Crystal & Space group & Case & Functional & Tensile modulus at low strain [GPa] \\
\hline
SiC & F-43m & in tension along [210], other stresses relaxed & r2SCAN & 429 \\